First-principles data

A Cd_Al center in AlLa4Sn3 [Pmm2] (sublattice concentration 1/4) was studied in r2SCAN meta-GGA, where its substitution energy equals 0.3 eV.
The (1 0 0) surface plane of AlCuLaSi2 [I-4m2] (film 4.1 angstroms in thickness) was studied in HSE06 hybrid DFT (remark: doubtful), where its density of electronic states g(E) within roughly 0.2 eV on either side of the Fermi level equals 0.588 states/eV per atom.
Within HSE06 hybrid DFT, the (11-20) surface of MgRh4Zn3 [R-3m] (10.6 Å film) (remark: doubtful: it includes the strain energy of another functional's geometry) is found to have a surface energy γ of 1.8 J/m2.
The (11-20) surface of Ga5N2PAs2 [R3m] (5.5 Å film) was studied in HSE06 hybrid DFT (remark: doubtful: the cell's symmetry or starting geometry may have kept it from a lower structure), where its ionization energy equals 5.5 eV.
Within BEEF-vdW, Ra substituting for La in LaCuO3 [R-3c] (12.5% Ra) (remark: doubtful) is found to have a density of electronic states g(E) within roughly 0.4 eV on either side of the Fermi level of 0.302 states/eV per atom.
A neutral Rh_Hf center in HfIrRh2 [P4/mmm] (32-atom host supercell) was studied in r2SCAN meta-GGA, where its density of electronic states g(E) within roughly 0.4 eV on either side of the Fermi level equals 0.781 states/eV per atom.
The (11-20) surface plane of As2MgO6 [P-31m] (film 9.6 angstroms in thickness) was studied in DFT-LDA (remark: doubtful: it includes the strain energy of another functional's geometry), where its surface energy γ equals 1.7 J/m2.
Within DFT (PBEsol), a Cl_Se center in Mg2SeTe3Zn2 [Pm] (sublattice concentration 1/4) is found to have a substitution energy of 0.4 eV.
Within HISS, a (110)-cut slab of MnN3SrZr (about 9 Å thick, orientation given in the ordered crystal's axes, with lead in place of the outermost strontium) (remark: doubtful) is found to have an ionization energy of 3.8 eV.
The (0 0 1) surface plane of IrPZr2 [P21/m] (film 21.2 angstroms in thickness) was studied in r2SCAN+SOC, where its density of electronic states g(E) within roughly 0.2 eV on either side of the Fermi level equals 0.603 states/eV per atom.
Within rVV10, a neutral v_Mo center (next to 4 Se and 2 Te) in MoSe2Te2W [Pmm2] (24-atom supercell, referenced to the pure elements) is found to have a defect formation energy of 3.7 eV.
Co3Ni2Si10 [I4/mmm] was studied in DFT (PBEsol), where its formation energy equals -0.6 eV/atom.
Within DFT (PBEsol), a (10-10) film of SrAl (about 12 Å thick, with Ga for the outermost Al) is found to have a ⟨dNN⟩ of 2.922 Å, a geometric thickness (center to center of the outermost atoms) of 9.893 Å and a nearest-neighbor distance between a substituted site and the rest of the film of 2.405 Å.
Within HSE06 hybrid DFT, the (11-20) surface plane of MgO [P63mc] (film 4.9 angstroms in thickness) is found to have an ionization energy of 6.3 eV. Experimentally, MgO (Fm-3m) has an ionisation energy of 6.7 eV (MIES).
The (10-10) surface plane of AlAuHfNi [P-3m1] (film 7.3 angstroms in thickness) was studied in r2SCAN meta-GGA, where its ⟨dNN⟩ equals 2.521 Å, its slab thickness d between the centres of the outermost atoms equals 6.187 Å and its smallest interatomic separation equals 2.404 Å.
AsSSc2 [R-3m] was studied in r2SCAN meta-GGA, where its a equals 3.785 Å, its lattice constant c equals 18.50 Å, its ρ equals 4.273 g/cc, its ⟨dNN⟩ equals 2.672 Å and its smallest interatomic separation equals 2.669 Å.
Within PBE0, I substituting for S (site 3 of 3) in Cu2SnS3 [Cc] (1 in 18) (remark: doubtful) is found to have a net magnetic moment of the simulation cell (spin only) of 0.500 μB and a largest local magnetic moment (spin contribution) of 0.108 μB.
Within r2SCAN meta-GGA, a Ca_Cu center in Cu2O3Sr [Cmmm] (sublattice concentration 1/12) is found to have an a of 3.944 Å, a lattice parameter b of 11.61 Å, a lattice constant c of 3.500 Å, an avg. dopant–NN distance (4 neighbors) of 2.240 Å and a ΔV_atom/V_atom of 0.907 %.
A neutral Ni_Pt center in Cu6NiPt [C2/m] (32-atom supercell, referenced to the pure elements) was studied in HSE06 hybrid DFT (remark: doubtful: it includes the strain energy of another functional's geometry), where its defect formation energy equals 0.8 eV.
Within vdW-DF3-opt1, the (1 1 0) surface plane of Nb2RuTa2 [I4/mmm] (film 4.5 angstroms in thickness) is found to have a density of electronic states g(E) within roughly 0.2 eV on either side of the Fermi level of 1.292 states/eV per atom.
Within PBEsol+SOC, Cs4RuO4 [I4/m] (remark: not the ground state) is found to have a magnetic moment per atom of 0.2 μB per atom.
Within AM05, Cu2ZnSiS2Se2 [P1] is found to have an orientationally averaged effective hole mass (harmonic average) of 0.414 m₀.
A neutral Si-on-Mo antisite (site 2 of 4) in W2Mo4C5Si [P3m1] (48-atom cell) was studied in r2SCAN meta-GGA, where its density of electronic states g(E) within roughly 0.4 eV on either side of the Fermi level equals 0.338 states/eV per atom.
A (010)-cut slab of Ga3Mg2Ni (about 8 Å thick, orientation given in the ordered crystal's axes, with lithium in place of the outermost magnesium) was studied in HSE06 hybrid DFT (remark: doubtful), where its density of electronic states g(E) within roughly 0.2 eV on either side of the Fermi level equals 0.266 states/eV per atom.
Within HSE06 hybrid DFT, Pt substituting for In in TiAl3-type Pd3In [I4/mmm] (1 in 8) is found to have a density of electronic states g(E) within roughly 0.4 eV on either side of the Fermi level of 0.422 states/eV per atom.
A Ge_S center in chalcopyrite AgAlS2 (sublattice concentration 1/16) was studied in DD-RSH-CAM, where its calculated gap between the highest occupied and lowest unoccupied levels equals 1.576 eV.
Within PBEsol+D3(BJ), La2STe2 [Cmc21] (remark: doubtful: it includes the strain energy of another functional's geometry) is found to have a formation energy of -1.8 eV/atom.
Within DFT (PBEsol), Heusler AlNi2V is found to have a density of electronic states g(E) within roughly 0.2 eV on either side of the Fermi level of 0.966 states/eV per atom and an average Fermi velocity of 2.314 10⁵ m/s.
Within HISS, ordered Ca3Ga0.5Al0.5 [I4/mmm] is found to have a calculated bandgap of 0.0 eV.
A neutral v_Np center in H3Np [P-3m1] (48-atom host supercell) was studied in DFT (PBEsol), where its average outward displacement of the defect's nearest neighbors equals -0.030 Å and its maximum host-atom displacement Δr_max equals 1.812 Å.
Zr3TiWSi3 [P-6c2] was studied in r2SCAN meta-GGA, where its a equals 7.755 Å and its lattice constant c equals 5.283 Å.
A Ni_Pd center in Au5MgPd2 [Pbam] (sublattice concentration 1/8) was studied in r2SCAN meta-GGA, where its a equals 5.719 Å, its lattice parameter b equals 11.45 Å, its lattice constant c equals 4.044 Å, its avg. dopant–NN distance (12 neighbors) equals 2.827 Å and its ΔV_atom/V_atom equals -0.743 %.